Simulation summary

ilmenite-type calcium metaplumbate [R-3] / HSE06 / enthalpy of formation: -1.8 eV per atom
Ba2SnI6 [P31m] / r2SCAN+rVV10 / enthalpy of formation: -1.6 eV per atom
Y5S7 [C2/m] / r2SCAN / enthalpy of formation: -2.4 eV per atom
Rh3In2S2 [R-3m] / r2SCAN / enthalpy of formation: -0.6 eV per atom
CsCu3NiTe3 [Pmm2] / r2SCAN+rVV10 / enthalpy of formation: -0.3 eV per atom
Zn(OH)2 [P-3m1] / r2SCAN / enthalpy of formation: -1.3 eV per atom [experiment: Zn(OH)2 (ε, P212121): formation enthalpy = -153.74 kcal/mol (298.15 K)]
Zr6CuBi2 [P-62m] / r2SCAN / enthalpy of formation: -0.4 eV per atom
Sc2CI [P63/mmc] / r2SCAN / enthalpy of formation: -0.9 eV per atom